Computed values

t-ZrO$_{2}$ (100) slab in vacuum (P42/nmc, 8 cation layers), Miller indices refer to a 3.6 × 3.6 × 5.2 Å cell, 2 O per 37 Å² cell on each surface replaced by 2 F each | LDA on r²SCAN+rVV10 geometries (remark: not checked against measurements; rough, as the bare film leaves this phase) | formation energy of the F-substituted slab from the clean slab and HF with loss of H$_{2}$O, per O replaced by 2 F (negative if favourable) -2.154 eV
unsupported 8-cation-layer (011) slab cleaved from ferroelectric o-Hf$_{0.5}$Zr$_{0.5}$O$_{2}$ (Pca21), c as the polar axis, Hf layers alternating with Zr layers, 37 Å² surface cell with 2 H⁺ bound to the negative side and 2 OH⁻ to the positive side | LDA on r²SCAN+rVV10 geometries (remark: not checked against measurements; includes the effect of the field from its faces' net charge; rough, as the bare film leaves this phase) | H$_{2}$O adsorption energy per pair of charges placed on the faces, relative to the clean slab (negative if exothermic) -1.290 eV
a free-standing (001) film of 6 cation layers cut from polar orthorhombic (Pca21) HfO2, polar axis c, with 1 × (Cl⁻ added on the positive face and H⁺ added on the negative face) per 26 Å² cell | r²SCAN on r²SCAN+rVV10 geometries (remark: not checked against measurements; rough, as the bare film leaves this phase) | HCl adsorption energy per pair of charges placed on the faces, relative to the clean slab (negative if exothermic) -0.968 eV